DFT results

According to r2SCAN+D3(BJ), a neutral missing S atom (V_S) (site 3 of 3) in In8Te2Se3S3 (Pm) (32-atom cell) has a calculated widest DOS gap near the Fermi level EF of 0.464 eV and a calculated HOMO-LUMO energy gap ΔEHL of 0.464 eV.
At the DFT-HSE06 level, a substitutional Zn impurity at the In site (Zn_In) (site 3 of 4) in In4AlP4As (Imm2) (1 in 12) shows a calculated widest DOS gap near the Fermi level EF of 1.466 eV and a calculated HOMO-LUMO energy gap ΔEHL of 0.000 eV.